Computed values

Within DD-PBE0, the O2 interstitial in amorphous In2O3 (void-adjacent site whose q = 0 configuration is triplet O2 with neither O metal-bound) (remark: a learned potential made the glass; not checked against measurements, and a related check on crystals missed; one site in one model; includes a lasting rearrangement of the glass) is found to have a defect correlation energy U_eff of -0.50 eV.

Within r²SCAN, amorphous indium zinc oxide (2:1 In:Zn) with one O replaced by N (at an O position whose bonds to In were 2.05, 2.10, 2.20 and 2.34 Å long before the defect was created) (remark: a learned potential made the glass; not checked against measurements, and a related check on crystals missed; a single hole may be bound too weakly; one site in one model; in a larger cell the conduction band may take its electrons) is found to have a defect correlation energy U_eff of -0.15 eV.

Within TASK, a near-interface C dangling bond backed by three Si, SiO2 on 4H-SiC(1-100) (distance 1.4 Å from interface 2 into 4H-SiC) (remark: one site in one model; the same calculation in HSE06 failed its lab check) is found to have a U_eff (q = 0) of 1.69 eV.

interstitial O in non-crystalline InGaZnO4 (at a site where it rests at charge 0 as a peroxide ion, with O bonded to Zn at 1.97 Å, Zn at 2.02 Å, In at 2.52 Å, and O bonded to Ga at 1.92 Å, In at 2.23 Å) was studied in r²SCAN (remark: a learned potential made the glass; not checked against measurements, and a related check on crystals missed; a single hole may be bound too weakly; one site in one model; a lower form of another sort isn't counted), where its defect correlation energy U_eff equals -0.55 eV.

Within HSE, an interstitial O2 molecule in amorphous In-Zn oxide (In:Zn = 5:1) (at a site beside a void where it rests at charge 0 as a triplet O2 molecule, with O bonded to no metal, and O bonded to In at 2.46 Å) (remark: a learned potential made the glass; not checked against measurements, and a related check on crystals missed; one site in one model) is found to have a defect correlation energy U_eff of 0.58 eV.

an O vacancy near the interface of SiO2 on Si3N4 (2.7 Å into the amorphous SiO2 from interface 1, at a site bonded to 2 Si) was studied in HISS (remark: one site in one model; the same calculation in HSE06 missed its lab check), where its U_eff (q = +1) equals 0.56 eV, its U_eff (q = 0) equals 2.56 eV and its U_eff (q = -1) equals 0.73 eV.

the molecular O2 interstitial defect in amorphous InZnO (In/Zn = 1/1) (void-adjacent site whose q = 0 configuration is triplet O2 with neither O metal-bound) was studied in HSE (remark: a learned potential made the glass; not checked against measurements, and a related check on crystals missed; one site in one model), where its defect correlation energy U_eff equals 0.48 eV.

Within HISS, (O2)_i in amorphous In–Ga–Zn–O (In:Ga:Zn = 3:1:1) (averaged over void-adjacent sites) (remark: a learned potential made the glass; not checked against measurements, and a related check on crystals missed) is found to have a defect correlation energy U_eff of 0.32 eV.

a Si vacancy near the interface of SiO2 on Si(001) under 1.5% biaxial tension (Si side of interface 1, 2.1 Å in, site bound to 4 Si) was studied in r²SCAN (remark: one site in one model; the defect moves or rebonds away from this site; includes a wider rearrangement of the stack; the same calculation in HSE06 missed its lab check), where its U_eff (q = +1) equals -0.06 eV.

self-trapped holes (a peroxide at charge +2) in amorphous In-Ga-Zn oxide (In:Ga:Zn = 2:1:2) (on atoms within a few Å of an O site at the top of the valence band, originally bonded to In at 2.06 Å, In at 2.08 Å, Zn at 2.09 Å, Zn at 2.20 Å) was studied in DD-PBE0 (remark: a learned potential made the glass; not checked against measurements, and a related check on crystals missed; a single hole may be bound too weakly; one site in one model; a lower form of another sort isn't counted), where its defect correlation energy U_eff equals -0.53 eV.

Within HSE, near-interface oxygen vacancy in a-Al2O3/a-InGa3Zn2O8 (2.4 Å from interface 1 in a-InGa3Zn2O8, coordinated by 2 Ga and 2 Zn) (remark: one site in one model; includes a wider rearrangement of the stack; not converged with the cell's size; a lower structure may be missing; this method missed its lab check) is found to have a U_eff (q = +1) of -0.53 eV.

Within HSE, interstitial O in amorphous Ga-Zn oxide (Ga:Zn = 2:1) (at a site where it rests at charge 0 as a peroxide ion, with O bonded to Zn at 1.94 Å, Ga at 2.20 Å, and O bonded to Ga at 1.90 Å, Zn at 2.00 Å) (remark: a learned potential made the glass; not checked against measurements, and a related check on crystals missed; a single hole may be bound too weakly; one site in one model) is found to have a defect correlation energy U_eff of -0.89 eV.

Within DD-PBE0, N on O's site in amorphous In-Ga-Zn oxide (In:Ga:Zn = 4:1:1) (at an O site originally bonded to In at 2.11 Å, In at 2.11 Å, In at 2.11 Å) (remark: a learned potential made the glass; not checked against measurements, and a related check on crystals missed; a single hole may be bound too weakly; one site in one model; may include the glass's own relaxation) is found to have a defect correlation energy U_eff of 0.50 eV.

Within HSE, an O vacancy near the interfaces of HfO2 over SiO2 on Si(001) (0.9 Å into amorphous SiO2 from interface 4, the lower (001) face of Si against SiO2, site bonded to 2 Si) (remark: one site in one model; not converged with the cell's size; this method missed its lab check) is found to have a U_eff (q = +1) of -1.17 eV.

Within HISS, N on O's site in amorphous In-Ga-Zn oxide (In:Ga:Zn = 2:1:3) (at an O site originally bonded to Zn at 1.85 Å, Zn at 2.10 Å, In at 2.15 Å) (remark: a learned potential made the glass; not checked against measurements, and a related check on crystals missed; a single hole may be bound too weakly; one site in one model) is found to have a defect correlation energy U_eff of -0.16 eV.

amorphous indium zinc oxide (1:5 In:Zn) with one O replaced by N (at an O position whose bonds to Zn were 1.96, 1.99, 2.01 and 2.09 Å long before the defect was created) was studied in HSE (remark: a learned potential made the glass; not checked against measurements, and a related check on crystals missed; a single hole may be bound too weakly; one site in one model), where its defect correlation energy U_eff equals -0.36 eV.

amorphous indium gallium oxide (1:1 In:Ga) with one O replaced by N (O site originally coordinated by three In atoms at 2.05, 2.06 and 2.09 Å) was studied in HISS (remark: a learned potential made the glass; not checked against measurements, and a related check on crystals missed; a single hole may be bound too weakly; one site in one model), where its defect correlation energy U_eff equals 0.36 eV.

Within HSE06 (relaxed in HSE06), N on O's site in amorphous In-Ga-Zn oxide (In:Ga:Zn = 1:4:1) (at an O site originally bonded to Ga at 1.88 Å, Ga at 1.89 Å, Ga at 2.00 Å) (remark: a learned potential made the glass; not checked against measurements, and a related check on crystals missed; one site in one model; may include the glass's own relaxation; includes a lasting rearrangement of the glass) is found to have a defect correlation energy U_eff of -0.30 eV.

an O vacancy near the interface of amorphous HfO2 on amorphous In3GaZn2O8 (6.6 Å into the amorphous In3GaZn2O8 from interface 2, at a site bonded to 1 Ga + 1 In + 1 Zn) was studied in r²SCAN (remark: one site in one model; the defect moves or rebonds away from this site; a nearby site is lower; a lower state of another sort isn't counted; not converged with the cell's size; a lower structure may be missing; the same calculation in HSE06 missed its lab check), where its U_eff (q = +1) equals -0.72 eV.

O interstitial in amorphous In-Zn-O (In:Zn = 1:3) (site-averaged) was studied in HSE06 (relaxed in HSE06) (remark: a learned potential made the glass; not checked against measurements, and a related check on crystals missed), where its defect correlation energy U_eff equals -0.81 eV.

O interstitial in amorphous In-Ga-Zn-O (In:Ga:Zn = 2:3:1) (site where the 0 charge state forms a peroxide anion, each O coordinated to two In, at 2.16 and 2.26 Å for one O and 2.16 and 2.24 Å for the other) was studied in r²SCAN (remark: a learned potential made the glass; not checked against measurements, and a related check on crystals missed; a single hole may be bound too weakly; one site in one model), where its defect correlation energy U_eff equals 0.14 eV.

Within HSE, near-interface oxygen vacancy in a-SiO2/a-InGaZnO4 (site in the amorphous InGaZnO4 film, 2.2 Å off interface 1, bonds to 1 gallium, 1 indium and 1 zinc) (remark: one site in one model; a lower structure may be missing; this method missed its lab check) is found to have a U_eff (q = +1) of -1.40 eV.

a near-interface oxygen vacancy at Al2O3/4H-SiC(0001) (1.8 Å into amorphous Al2O3 from interface 2 (C face, (000-1), of 4H-SiC), site bonded to 3 Al) was studied in r²SCAN (remark: one site in one model; includes a wider rearrangement of the stack; not converged with the cell's size; a lower structure may be missing; the same calculation in HSE06 missed its lab check), where its U_eff (q = +1) equals 0.38 eV.

Within HISS, an N dangling bond (backed by two Si) near the interface of Si3N4 on Si(001) (z = 0.1 Å into amorphous Si3N4, with z = 0 at interface 2) (remark: one site in one model; the same calculation in HSE06 missed its lab check) is found to have a U_eff (q = 0) of 0.74 eV.